Computed values

Calculations on SiH<sub>3</sub>OH adsorbed on the Mo(110) surface with RPBE//rev-vdW-DF2 (remark: the same calculation in rev-vdW-DF2 missed its lab check; some starts fell apart, so it may be short-lived) yield an adsorption energy (negative if bound) of -1.91 eV and a formation energy (against H2O(g), SiH4(g) and H2(g)) of -2.42 eV. With r2SCAN + Landauer transport, we obtain for fcc Cu Σ5 (310)[001] symmetric tilt grain boundary with O segregant (interstitial, 2.47 solute atoms per nm²) (remark: this method missed its lab check on pure metals' clean boundaries) a specific resistance added to the clean boundary's of 0.325 fΩ m², a specific resistance of 0.478 fΩ m², a mean electron reflection probability of 35.4 % and a Landauer conductance per area of 0.7397 ×10¹⁵ S/m². Calculations on the reaction Si-O + HCl → Si-Cl + H-O of one molecule with one Si-O bond in H-free amorphous silicon oxycarbide with 9 at.% C (Si<sub>42</sub>C<sub>10</sub>O<sub>64</sub> model) (mean over 3 typical bonds) with r2SCAN on r2SCAN+rVV10 geometries (remark: the same calculation in r2SCAN+rVV10 missed its lab check on reaction energies; the glass is a bond-switching model; at some sites the attacked bond doesn't fully break) yield a reaction energy (from the free gas and the empty glass, negative if favourable) of 1.19 eV. With RPBE, we obtain for the Σ17 (223)/[1-10] symmetric tilt GB in B1-TiN (remark: not checked against measurements) a grain boundary energy of 2.125 J/m². Calculations on substitutional C at the O site in an amorphous Al<sub>2</sub>O<sub>3</sub> stack between TiN(001) electrodes with 5.2 extra O/nm² (2.0 Å from the electrode's outer plane at interface 1, at a site bonded to 2 Al + 1 Ti, 8.6×10¹³ per cm²) with DFT-r2SCAN (remark: one site in one model; not checked against measurements) yield a formation energy at the electrode's Fermi level (against graphite and O2 molecules) of 7.92 eV. Calculations on Ge2 La1 Pt2 (P4/nmm) (r2SCAN structure) with r2SCAN+SOC yield a mean Fermi velocity of 5.26 ×10⁵ m/s. Calculations on antimony atom replacing tin in a free-standing SnO monolayer with r2SCAN+rVV10 (remark: not checked against measurements) yield a formation energy when neutral (from solid Sb and α-Sn) of 1.83 eV. With r2SCAN-D4//ωB97X-D3(BJ), we obtain for the gas-phase reaction HCl + Si(CH3)(OSiH3)3 → CH4 + SiCl(OSiH3)3 (second reactant: a molecular model of a methyl; surface modeled: a low-k organosilicate) (remark: not checked against measurements) a reaction enthalpy at 298 K of -96.1 kJ/mol. With HSE06 ΔSCF on r2SCAN+rVV10 geometries, we obtain for a B atom (bonded to 3 Cl, and to O of the surface) of intact adsorbed BCl3 on SiO<sub>2</sub>(0001) (α-quartz, 9.7 geminal silanols/nm²) (coverage 0.70 per nm²) (remark: its lab check passed, but had no case like this) a core-level B 1s binding energy (from the vacuum level of the adsorbate-free surface, calibrated to one measured line) of 198.74 eV. With RPBE//r2SCAN+rVV10, we obtain for the reaction H* + H* → H2(g) (recombinative desorption) at the two atoms of one dimer (Ge-H and Ge-H) on otherwise clean Ge(001)-2×1 with its in-plane lattice constant strained by +1.5% (2.64 nm² cell) (remark: not checked against measurements) a reaction energy (to the separated products) of 0.70 eV, a reaction energy (to the adsorbed products, before desorption) of 0.73 eV and a desorption energy of the gaseous product of -0.03 eV. With r2SCAN ΔSCF, we obtain for the (Y<sub>Zr</sub>–V<sub>O</sub>) defect complex in ordered Hf<sub>0.5</sub>Zr<sub>0.5</sub>O<sub>2</sub> (Pc) (polar orthorhombic phase, Hf and Zr in alternate (001) planes, charge +1, on the O site with 2 Zr at 2.04 to 2.16 Å and 1 Hf at 2.13 Å, atom: O with 2 Hf at 2.11 to 2.22 Å, 1 Zr at 2.19 Å and 1 Y at 2.27 Å, 2.3 Å from the defect) (remark: such values missed their lab check) a core-level O 1s binding-energy shift (relative to the same site in the perfect crystal) of -0.14 eV, a core-level O 1s binding-energy shift (relative to the mean over O's sites in the perfect crystal) of 0.08 eV, an initial-state part of the O 1s shift (relative to the same site in the perfect crystal) of -0.18 eV and a final-state (screening) part of the O 1s shift (relative to the same site in the perfect crystal) of 0.04 eV. With CCSD(T)//ωB97X-D3(BJ), we obtain for the gas-phase dissociative ionization e⁻ + Co(CO)(NO)(PH3) → Co(CO)(PH3)⁺ + NO + 2 e⁻ (remark: not checked against measurements; a large triples correction) a thermochemical threshold energy at 0 K of 8.23 eV.